DFT results

[HSE06 ΔSCF on r2SCAN+rVV10 geometries] gaseous triisobutylaluminium (Al(iBu)3), C atom (bonded to 3 H and C; one of 6 alike), isolated molecule (remark: its lab check passed, but lacked some of these elements): core-level C 1s binding energy (from the vacuum level, calibrated to one measured line) = 290.13 eV, core-level C 1s binding-energy shift (relative to C bonded to 4 H in gaseous CH4) = -0.71 eV
[HSE06 ΔSCF on r2SCAN+rVV10 geometries] bare amorphous InGaZnO4, C atom (in C2H5S; bonded to 2 H, C and S) of reacted EtSH (split into C2H5S (on Zn) and H (on O)), coverage 0.86 per nm² (remark: its lab check passed, but had no case like this; one small patch, and a learned potential made the glass; other products may be lower): core-level C 1s binding energy (from the vacuum level of the adsorbate-free surface, calibrated to one measured line) = 291.17 eV
[PBEsol ΔSCF on r2SCAN+rVV10 geometries] pristine (0001) facet of α-phase Al2O3, C atom (bonded to O and Co; one of 2 alike) of intact adsorbed CoCp(CO)2, coverage 0.73 per nm² (remark: its lab check passed, but had no case like this; less sure, as electrons probably drifted into a level that the hole pulls down): core-level C 1s binding energy (from the vacuum level of the adsorbate-free surface, calibrated to one measured line) = 293.27 eV
[PBEsol ΔSCF on r2SCAN+rVV10 geometries] gaseous chlorodimethylgallium (GaMe2Cl), C atom (bonded to 3 H and Ga; one of 2 alike), isolated molecule (remark: its lab check passed, but lacked some of these elements): core-level C 1s binding energy (from the vacuum level, calibrated to one measured line) = 290.31 eV, core-level C 1s binding-energy shift (relative to C bonded to 4 H in gaseous CH4) = -0.53 eV
[r2SCAN ΔSCF on r2SCAN+rVV10 geometries] pristine Ru(0001), C atom (in C14H17Ru; bonded to H, 2 C and Ru, and to 2 Ru of the surface) of the adsorbed product of the step Ru(EtCp)2 → C14H17Ru* + H* (Ru(EtCp)2 dissociates at a C-H bond of an ethyl's CH3), coverage 0.99 per nm² (remark: its lab check passed, but had no case like this; the product may have lower forms): core-level C 1s binding energy (from the Fermi level, calibrated to one measured line) = 285.45 eV
[HSE06 ΔSCF on r2SCAN+rVV10 geometries] amorphous SiO2 with 4.1 Si-CH3 per nm², C atom (in a molecule with no bond to the surface; bonded to 3 H and O) of intact adsorbed Hf(MeCp)2Me(OMe), coverage 0.69 per nm² (remark: its lab check passed, but had no case like this; one small patch, and a learned potential made the glass): core-level C 1s binding energy (from the vacuum level of the adsorbate-free surface, calibrated to one measured line) = 290.90 eV
[PBEsol ΔSCF on r2SCAN+rVV10 geometries] Mo(110) with half a monolayer of O adsorbed at three-fold hollows in a (2×1) pattern, C atom (bonded to O and Ru, and to 2 Mo of the surface) of intact adsorbed RuCpEt(CO)2, coverage 0.89 per nm² (remark: its lab check passed, but had no case like this): core-level C 1s binding energy (from the Fermi level, calibrated to one measured line) = 285.59 eV
[HSE06 ΔSCF on r2SCAN+rVV10 geometries] bare MgO(100), C atom (bonded to 3 H and N; one of 2 alike) of intact adsorbed HNMe2, coverage 0.71 per nm²: core-level C 1s binding energy (from the vacuum level of the adsorbate-free surface, calibrated to one measured line) = 290.93 eV
[r2SCAN ΔSCF on r2SCAN+rVV10 geometries] pristine Cu(111), C atom (in C6H6N; bonded to H and 2 C, and to Cu of the surface) of the adsorbed product of the step aniline → NHPh* + H* (aniline dissociates at a bond to H), coverage 1.14 per nm² (remark: its lab check passed, but had no case like this; the product may have lower forms): core-level C 1s binding energy (from the Fermi level, calibrated to one measured line) = 284.27 eV
[RPBE ΔSCF on r2SCAN+rVV10 geometries] gaseous tetracarbonylnickel (Ni(CO)4), C atom (bonded to O and Ni; one of 4 alike), isolated molecule (remark: its lab check passed, but lacked some of these elements): core-level C 1s binding energy (from the vacuum level, calibrated to one measured line) = 293.67 eV, core-level C 1s binding-energy shift (relative to C bonded to 4 H in gaseous CH4) = 2.83 eV
[RPBE ΔSCF on r2SCAN+rVV10 geometries] bare W(110), C atom (in C6H5CoO; bonded to H, 2 C and Co; one of 5 alike) of reacted CoCp(CO)2 (split into C6H5CoO (on W) and CO (on W)), coverage 0.88 per nm² (remark: its lab check passed, but had no case like this; other products may be lower): core-level C 1s binding energy (from the Fermi level, calibrated to one measured line) = 284.56 eV
[PBEsol ΔSCF on r2SCAN+rVV10 geometries] Si(100)-(2×1), with one OH and one H on each dimer, and every OH on the same side of the row, C atom (in C3H6O2; bonded to 2 O and C, and to Si of the surface) of reacted EtCOOH (inserted into a surface Si-Si bond), coverage 0.85 per nm² (remark: other products may be lower): core-level C 1s binding energy (from the vacuum level of the adsorbate-free surface, calibrated to one measured line) = 291.73 eV
[PBEsol ΔSCF on r2SCAN+rVV10 geometries] bare TiN(100) surface, C atom (bonded to 3 H and Pt; one of 3 alike) of intact adsorbed Pt(MeCp)Me3, coverage 0.86 per nm² (remark: its lab check passed, but had no case like this; partly dissociated, with a bond stretched by over 18%): core-level C 1s binding energy (from the Fermi level, calibrated to one measured line) = 283.94 eV
[PBEsol ΔSCF on r2SCAN+rVV10 geometries] clean (001)-oriented C54 TiSi2 surface, C atom (bonded to 3 C, and to Ti of the surface) of intact adsorbed Pt(MeCp)Me3, coverage 0.64 per nm² (remark: its lab check passed, but had no case like this; the thin slab distorts; the surface is metastable, as it has a lower form; partly dissociated, with a bond stretched by over 18%; at best metastable, as a reacted form is lower): core-level C 1s binding energy (from the Fermi level, calibrated to one measured line) = 284.48 eV
[HSE06 ΔSCF on r2SCAN+rVV10 geometries] AlN(0001) with 0.75 ML NH2 and 0.25 ML NH3 together capping every top Al atom, C atom (bonded to 3 H and Ga; one of 3 alike) of intact adsorbed GaMe3, coverage 1.00 per nm² (remark: its lab check passed, but had no case like this; the slab has an unscreened polarization field; the slab's own field lowers the top's lines by roughly 0.55 eV against the substrate's): core-level C 1s binding energy (from the vacuum level of the adsorbate-free surface, calibrated to one measured line) = 287.47 eV
[PBEsol ΔSCF on r2SCAN+rVV10 geometries] bare GaAs(110) surface, C atom (in C2H6In; bonded to 3 H and In; one of 2 alike) of reacted InMe3 (split into C2H6In (on As) and CH3 (on Ga)), coverage 0.74 per nm² (remark: its lab check passed, but had no case like this; other products may be lower): core-level C 1s binding energy (from the vacuum level of the adsorbate-free surface, calibrated to one measured line) = 288.61 eV